Calculated properties

According to rev-vdW-DF2, an ordered monolayer of the thiol C8H18S (R-SH → RS* + ½ H2, R = octyl) on bare Mo(110) (3.58 molecules per nm², 1 per cell) (remark: this kind of calculation missed its lab check; such changes were mostly too negative) has a work-function modification Δϕ due to the coating of -1.60 eV.

At the r2SCAN+rVV10 on rev-vdW-DF2 geometries level, an ordered monolayer of the silanetriol C7H10O3Si (O-H* + R-Si(OH)3 → O-Si(OH)2R* + H2O, R = benzyl) on α-cristobalite SiO2(101) surface with 4.9 single silanol groups per nm² (4.9 molecules/nm², 2 per cell) (remark: this kind of calculation missed its lab check; such changes were mostly too negative; the silanes aren't cross-linked) shows a work function change upon coating (vacuum level shift, no band bending) of 0.03 eV.

At the optB88-vdW on rev-vdW-DF2 geometries level, an ordered monolayer of the alkyne C14H26 (R-C≡CH → RCC* + ½ H2, R = dodecyl) on bare TiN(100) (4.48 molecules per nm², 2 per cell) (remark: this kind of calculation missed its lab check; such changes were mostly too negative; noisy by about 0.05 eV) shows a work-function modification Δϕ due to the coating of 0.70 eV.

At the optB88-vdW on rev-vdW-DF2 geometries level, an ordered monolayer of the thiol C10H5F17S (R-SH → RS* + ½ H2, R = 1H,1H,2H,2H-perfluorodecyl) on (110) face of bare tantalum (3.72 molecules/nm², 2 per cell) (remark: this kind of calculation missed its lab check; such changes were mostly too negative; noisy by about 0.05 eV) shows a work-function modification Δϕ due to the coating of -0.15 eV.

According to BEEF-vdW on rev-vdW-DF2 geometries, an ordered monolayer of the thiol C18H38S (R-SH → RS* + ½ H2, R = octadecyl) on (100) face of bare copper (5.26 molecules/nm², 2 per cell) (remark: this kind of calculation missed its lab check; without the metal adatoms that real thiolates bind; such changes were mostly too negative) has a work-function modification Δϕ due to the coating of -1.66 eV.

At the optB88-vdW on rev-vdW-DF2 geometries level, an ordered monolayer of the alkyne C6H10 (R-C≡CH → RCC* + ½ H2, R = butyl) on (110) face of bare tungsten (4.04 molecules/nm², 2 per cell) (remark: this kind of calculation missed its lab check; such changes were mostly too negative; noisy by about 0.05 eV) shows a work-function modification Δϕ due to the coating of -1.00 eV.

At the rev-vdW-DF2 level, an ordered monolayer of the thiol C10H5F17S (R-SH → RS* + H*, R = 1H,1H,2H,2H-perfluorodecyl, H* on a surface anion) on bare Cu2O(111) (3.23 molecules per nm², 1 per cell) (remark: this kind of calculation missed its lab check; such changes were mostly too negative; a non-stoichiometric surface may be more stable; includes a rearrangement of the surface) shows a work function change upon coating (vacuum level shift, no band bending) of -0.55 eV.

At the r2SCAN+rVV10 on rev-vdW-DF2 geometries level, an ordered monolayer of the thiol C11H24OS (R-SH → RS* + ½ H2, R = 11-hydroxyundecyl) on (0001) face of bare ruthenium (3.97 molecules/nm², 1 per cell) (remark: this kind of calculation missed its lab check; such changes were mostly too negative) shows a work-function modification Δϕ due to the coating of -2.94 eV.

At the BEEF-vdW on rev-vdW-DF2 geometries level, an ordered monolayer of the phosphonic acid C4H11O3P (R-PO(OH)2 → RPO3* + H2, R = butyl) on (0001) face of bare cobalt (3.17 molecules/nm², 1 per cell) (remark: this kind of calculation missed its lab check; such changes were mostly too negative) shows a work-function modification Δϕ due to the coating of -1.14 eV.

According to BEEF-vdW on rev-vdW-DF2 geometries, an ordered monolayer of the thiol C11H24OS (R-SH → RS* + H*, R = 11-hydroxyundecyl, H* on a surface anion) on bare (-111) surface of the monoclinic polymorph of HfO2 (4.58 molecules/nm², 2 per cell) (remark: this kind of calculation missed its lab check; such changes were mostly too negative; protons moved, so the layer isn't quite the equation's product) has a work function change upon coating (vacuum level shift, no band bending) of 0.57 eV.

At the optB88-vdW on rev-vdW-DF2 geometries level, an ordered monolayer of the phosphonic acid C12H24F3O3P (R-PO(OH)2 → RPO3H* + H*, R = 12,12,12-trifluorododecyl, H* on a surface anion) on bare (001) surface of the monoclinic polymorph of WO3 (3.69 molecules/nm², 2 per cell) (remark: this kind of calculation missed its lab check; such changes were mostly too negative; protons moved, so the layer isn't quite the equation's product) shows a work function change upon coating (vacuum level shift, no band bending) of -0.75 eV.

According to rev-vdW-DF2, an ordered monolayer of the thiol C12H26S (R-SH → RS* + ½ H2, R = dodecyl) on bare Ag(111) (5.56 molecules per nm², 2 per cell) (remark: this kind of calculation missed its lab check; without the metal adatoms that real thiolates bind; such changes were mostly too negative) has a work-function modification Δϕ due to the coating of -0.94 eV.

At the r2SCAN+rVV10 on rev-vdW-DF2 geometries level, an ordered monolayer of the thiol C12H26S (R-SH → RS* + ½ H2, R = dodecyl) on (111) face of bare platinum (3.75 molecules/nm², 1 per cell) (remark: this kind of calculation missed its lab check; such changes were mostly too negative) shows a work-function modification Δϕ due to the coating of -2.09 eV.

At the BEEF-vdW on rev-vdW-DF2 geometries level, an ordered monolayer of the carboxylic acid C13H26O2 (R-COOH → RCOO* + H*, R = dodecyl, H* on a surface anion) on bare (-111) surface of the monoclinic polymorph of ZrO2 (2.25 molecules/nm², 1 per cell) (remark: this kind of calculation missed its lab check; such changes were mostly too negative) shows a work function change upon coating (vacuum level shift, no band bending) of -0.63 eV.

At the optB88-vdW on rev-vdW-DF2 geometries level, an ordered monolayer of the alkene C4H8 (Si-H* + R-CH=CH2 → Si-CH2CH2R*, R = ethyl) on Si(111):H (1 H per topmost Si) (3.91 molecules/nm², 2 per cell) (remark: this kind of calculation missed its lab check; such changes were mostly too negative) shows a work function change upon coating (vacuum level shift, no band bending) of -0.73 eV.

At the r2SCAN+rVV10 on rev-vdW-DF2 geometries level, an ordered monolayer of the thiol C12H26S (R-SH → RS* + H*, R = dodecyl, H* on a surface anion) on bare AlN(10-10) (3.24 molecules per nm², 1 per cell) (remark: this kind of calculation missed its lab check; such changes were mostly too negative) shows a work function change upon coating (vacuum level shift, no band bending) of -0.86 eV.

According to BEEF-vdW on rev-vdW-DF2 geometries, an ordered monolayer of the phosphonic acid C4H11O3P (R-PO(OH)2 → RPO3H* + ½ H2, R = butyl) on (111) face of bare gold (3.92 molecules/nm², 2 per cell) (remark: this kind of calculation missed its lab check; such changes were mostly too negative; without the herringbone reconstruction) has a work-function modification Δϕ due to the coating of -0.83 eV.

According to r2SCAN+rVV10 on rev-vdW-DF2 geometries, an ordered monolayer of the thiol C11H25NS (R-SH → RS* + H*, R = 11-aminoundecyl, H* on a surface anion) on clean alpha-Al2O3 (0001) (2.56 molecules/nm², 1 per cell) (remark: this kind of calculation missed its lab check; such changes were mostly too negative) has a work function change upon coating (vacuum level shift, no band bending) of -0.13 eV.

At the BEEF-vdW on rev-vdW-DF2 geometries level, an ordered monolayer of the thiol C11H24OS (R-SH → RS* + H*, R = 11-hydroxyundecyl, H* on a surface anion) on clean TiO2 anatase (101) (3.45 molecules/nm², 2 per cell) (remark: this kind of calculation missed its lab check; such changes were mostly too negative; protons moved, so the layer isn't quite the equation's product) shows a work function change upon coating (vacuum level shift, no band bending) of -0.73 eV.